tetragonal TiNiSi in P4/nmm, tetragonal, (1 0 0) surface, 3.6 Å film | GGA-PBE | density of electronic states g(E) within roughly 0.2 eV on either side of the Fermi level: 1.235 states/eV per atom
hexagonal Mn<sub>3</sub>Sn in P6<sub>3</sub>/mmc, hexagonal, (0001) surface, 8.6 Å film | r²SCAN | density of electronic states g(E) within roughly 0.2 eV on either side of the Fermi level: 0.814 states/eV per atom | spin polarisation near the Fermi level: -44.06 % | maximum atom-resolved spin moment: 3.705 Bohr magnetons
CsK in P4/mmm | MS2 (remark: doubtful: it relaxed to a cell whose proportions differ from the given one's by over 8%) | density of electronic states g(E) within roughly 0.2 eV on either side of the Fermi level: 0.982 states/eV per atom | average Fermi velocity: 5.168 10⁵ m/s
Ni2GeSi, (001) film, about 12 Å thick (on the ordered crystal's own axes), with Hf for the outermost Ge | GGA-PBE | density of electronic states g(E) within roughly 0.2 eV on either side of the Fermi level: 0.535 states/eV per atom
trigonal NbBiCl in P3m1, trigonal, ultrathin sheet, 3 layers | PBE+D3(BJ) | density of electronic states g(E) within roughly 0.2 eV on either side of the Fermi level: 0.551 states/eV per atom
Hf4AuCu in C2/m | revPBE | density of electronic states g(E) within roughly 0.2 eV on either side of the Fermi level: 0.476 states/eV per atom
trigonal Au<sub>2</sub>Ag in P-3m1, trigonal | r²SCAN | density of electronic states g(E) within roughly 0.2 eV on either side of the Fermi level: 0.258 states/eV per atom | average Fermi velocity: 13.67 10⁵ m/s
hexagonal HfZr in P-6m2, hexagonal, (11-20) surface, 9.7 Å film | GGA-PBE (remark: doubtful) | density of electronic states g(E) within roughly 0.2 eV on either side of the Fermi level: 0.890 states/eV per atom
CsCl-type SiCo in Pm-3m, cubic | r²SCAN | density of electronic states g(E) within roughly 0.2 eV on either side of the Fermi level: 0.259 states/eV per atom | average Fermi velocity: 4.701 10⁵ m/s | spin polarisation near the Fermi level: -28.61 % | maximum atom-resolved spin moment: 0.988 Bohr magnetons
orthorhombic Fe<sub>2</sub>Co in Fmmm, orthorhombic, (0 1 0) surface, 9.9 Å film | GGA-PBEsol (remark: doubtful) | density of electronic states g(E) within roughly 0.2 eV on either side of the Fermi level: 0.864 states/eV per atom
monoclinic FeNbTe<sub>3</sub> in P2<sub>1</sub>/m, monoclinic | PBE+D3(BJ) | density of electronic states g(E) within roughly 0.2 eV on either side of the Fermi level: 0.484 states/eV per atom | spin polarisation near the Fermi level: 7.48 % | maximum atom-resolved spin moment: 2.042 Bohr magnetons
orthorhombic PtSi, (0 1 0) surface, 5.4 Å film | LDA | density of electronic states g(E) within roughly 0.2 eV on either side of the Fermi level: 0.405 states/eV per atom
trigonal FeCo<sub>2</sub> in P-3m1, trigonal, (0001) surface, 18.5 Å film | GGA-PBE | density of electronic states g(E) within roughly 0.2 eV on either side of the Fermi level: 1.197 states/eV per atom | spin polarisation near the Fermi level: -70.75 % | maximum atom-resolved spin moment: 2.525 Bohr magnetons
cubic CoTi in Pm-3m, cubic | LDA (remark: doubtful) | density of electronic states g(E) within roughly 0.2 eV on either side of the Fermi level: 1.299 states/eV per atom | average Fermi velocity: 3.389 10⁵ m/s
Al, (0001)-oriented slab, about 12 Å thick, with Cu for the outermost Al | WC (remark: doubtful) | density of electronic states g(E) within roughly 0.2 eV on either side of the Fermi level: 0.331 states/eV per atom
orthorhombic PtGe<sub>2</sub> in Pnnm, orthorhombic, (0 0 1) surface, 7.3 Å film | GGA-PBE | density of electronic states g(E) within roughly 0.2 eV on either side of the Fermi level: 0.517 states/eV per atom
tetragonal Si<sub>3</sub>C<sub>2</sub>Ge in I-4m2, tetragonal, (1 0 0) surface, 8.1 Å film | GGA-PBEsol | density of electronic states g(E) within roughly 0.2 eV on either side of the Fermi level: 0.190 states/eV per atom
hexagonal HfLiGa in P-6m2, hexagonal, (11-20) surface, 6.6 Å film | GGA-PBE | density of electronic states g(E) within roughly 0.2 eV on either side of the Fermi level: 1.150 states/eV per atom
orthorhombic TiSiGe in F222, orthorhombic, (1 1 0) surface, 4.3 Å film | vdW-DF-cx | density of electronic states g(E) within roughly 0.2 eV on either side of the Fermi level: 0.492 states/eV per atom
δ′-Ti<sub>2</sub>N in I4<sub>1</sub>/amd, tetragonal, (1 1 0) surface, 5.8 Å film | GGA-PBEsol | density of electronic states g(E) within roughly 0.2 eV on either side of the Fermi level: 0.996 states/eV per atom
fcc Pt, (1 1 0) surface, 4.2 Å film | GGA-PBEsol | density of electronic states g(E) within roughly 0.2 eV on either side of the Fermi level: 2.684 states/eV per atom
monoclinic TaNb<sub>4</sub>Ru<sub>5</sub> in C2/m, monoclinic, (1 0 0) surface, 13.2 Å film | GGA-PBEsol | density of electronic states g(E) within roughly 0.2 eV on either side of the Fermi level: 0.681 states/eV per atom
tetragonal WMoN in I-4m2, tetragonal, (1 0 0) surface, 8.5 Å film | GGA-PBEsol | density of electronic states g(E) within roughly 0.2 eV on either side of the Fermi level: 0.550 states/eV per atom
Ti<sub>2</sub>O, (10-10)-oriented slab, about 10 Å thick, with Ag for the outermost Ti | GGA-PBE | density of electronic states g(E) within roughly 0.2 eV on either side of the Fermi level: 0.771 states/eV per atom
tetragonal ThBi<sub>2</sub> in P4/nmm, tetragonal, (1 0 0) surface, 4.5 Å film | r²SCAN | density of electronic states g(E) within roughly 0.2 eV on either side of the Fermi level: 0.333 states/eV per atom
trigonal AuCuSn<sub>2</sub> in P312, trigonal, (11-20) surface, 7.3 Å film | r²SCAN | density of electronic states g(E) within roughly 0.2 eV on either side of the Fermi level: 0.514 states/eV per atom
trigonal SnP in P-3m1, trigonal, (11-20) surface, 6.2 Å film | GGA-PBE (remark: doubtful) | density of electronic states g(E) within roughly 0.2 eV on either side of the Fermi level: 0.074 states/eV per atom
orthorhombic TaNb in Cmmm, orthorhombic, (0 1 0) surface, 4.6 Å film | GGA-PBEsol | density of electronic states g(E) within roughly 0.2 eV on either side of the Fermi level: 1.343 states/eV per atom
Al2Cu in P-3m1, (10-10) surface, 7.4 Å film | GGA-PBEsol | density of electronic states g(E) within roughly 0.2 eV on either side of the Fermi level: 0.326 states/eV per atom
rhombohedral In<sub>2</sub>Te<sub>3</sub> in R-3m, rhombohedral, ultrathin sheet, 2 layers | r2SCAN+rVV10 | density of electronic states g(E) within roughly 0.2 eV on either side of the Fermi level: 0.287 states/eV per atom
orthorhombic NbMoS<sub>4</sub> in Pmma, orthorhombic, ultrathin sheet, 2 layers | PBE+D3(BJ) | density of electronic states g(E) within roughly 0.2 eV on either side of the Fermi level: 0.505 states/eV per atom
orthorhombic Nb<sub>2</sub>MnSi<sub>6</sub> in C222, orthorhombic, (0 0 1) surface, 13.1 Å film | GGA-PBE | density of electronic states g(E) within roughly 0.2 eV on either side of the Fermi level: 0.511 states/eV per atom | spin polarisation near the Fermi level: -2.10 % | maximum atom-resolved spin moment: 0.689 Bohr magnetons